Computed values

GeSi4C4Sn (P3m1), neutral C vacancy defect (site 3 of 4), pure-element reservoirs, 30-atom supercell by r2SCAN+rVV10 (remark: doubtful: it includes the strain energy of another functional's geometry) => defect formation energy 2.86 eV
rhodium germanide, (100)-oriented film, thickness: approx. 9 Å by r2SCAN => D(E) averaged from about 0.2 eV below to about 0.2 eV above EF 0.617 states/eV per atom
MgZnHfSnO6 (R3) by SevenNet-0 (machine-learned potential) => elastic-constant Debye temperature TD 479.3 K
Fe2PtCo (Pmmm), (110) face, 6.3 Å thin film by PET-OMat-S (machine-learned potential) => surface formation energy 1.86 J m-2
Ta2W2Mo3 (C2/m), (110) face, 8.7 Å thin film by PBEsol => work function φ 4.55 eV
HfTiIr2Si4 (Pm), Zn substitutional on Si (site 4 of 4), (001) biaxial strain ε∥ = +2% (ordered-cell indexing), 25% Zn by PBEsol => D(E) averaged from about 0.4 eV below to about 0.4 eV above EF 0.414 states/eV per atom
lithium iron arsenide (P4/nmm), neutral H in an interstitial position, simulation box of 24 atoms by PBE (remark: doubtful) => D(E) averaged from about 0.4 eV below to about 0.4 eV above EF 0.548 states/eV per atom, spin polarization near the Fermi level -11.40 %, net spin magnetization integrated over the cell 3.139 Bohr magnetons, maximum site-projected spin moment 1.401 Bohr magnetons
GaAlPAs (R3m), neutral native P interstitial, pure-element reservoirs, 28-atom supercell by SevenNet-0+D3(BJ) (machine-learned potential) => defect formation energy 2.06 eV